First-principles data

TaNbBC (#63) was studied in DFT (PBEsol), where its shear modulus equals 176 GPa and its Young's modulus equals 440 GPa.
Within DFT (r2SCAN), Co2HfGe (P63/mmc) is found to have a largest atomic moment of 1.22 μB, a magnetisation of 0.00 T, a size of the spin polarisation at Fermi level of 0.00 % and a lead of parallel spins over the best other order of -44 meV per magnetic atom.
As measured, WO3 (P21/c) has a formation enthalpy of -200 kcal/mol. WO3 (#19) was studied in DFT (r2SCAN), where its energy of formation equals -2.29 eV per atom.
Li13Ag3Co16C64O64 (#160) was studied in hybrid DFT (HSE06), where its calculated band gap with spin-orbit coupling equals 3.08 eV.
Within r²SCAN+rVV10, Ag3SbSe2S2 (#5) is found to have a density of 5.69 g/cm³, an energy above competing phases of 44 meV/atom and a cohesive energy of 3.11 eV/atom.
Within DFT (PBEsol), Nb7VO20 (Immm) is found to have a shear modulus of 62 GPa and a Young's modulus of 165 GPa.
Within DFT (r2SCAN), AlB2-type LuB2(0001) surface is found to have a work function of 3.34 eV.
Within DFT (r2SCAN), AcPd2Pb (#51) is found to have a shear modulus of 21 GPa and a Young's modulus of 58 GPa.
Within DFT (PBEsol), Cu2Be3B (R-3m) is found to have a density of 5.54 g/cm³, an energy above competing phases of 84 meV/atom and a states at Fermi level of 0.16 per eV per atom.
TlYO2 (#166) was studied in DFT (r2SCAN), where its energy of formation equals -2.57 eV per atom.
Sn(SeO4)2 (#147) was studied in r²SCAN+rVV10, where its electrons' distance to the next band at their edge equals 2.25 eV, its holes' least distance to the next band, among the states near their edge equals 0.13 eV, its hole mass in the lightest direction equals 6.78 mₑ, its hole mass in the heaviest direction equals 9.61 mₑ, its distance from the holes' edge to the other spin's equals 0.00 eV and its holes' distance to the next band at their edge equals 0.56 eV.
InSiAsO6 (#149) was studied in r²SCAN+rVV10, averaged at 300 K, where its mean hole mass equals 3.39 mₑ.
Within r²SCAN+D4, Bi3Sb2I2F13 (#9) is found to have a net moment of 0.00 μB per atom.
Within DFT (r2SCAN), Y2O2(CN2) (P-3m1) is found to have a net moment of 0.00 μB per atom.
ordered Mg0.75Cd0.25Te (#215) was studied in HSE06+D3, where its net moment equals 0.00 μB per atom.
Within r²SCAN+rVV10, BiCuS2 (#62) is found to have a net moment of 0.00 μB per atom.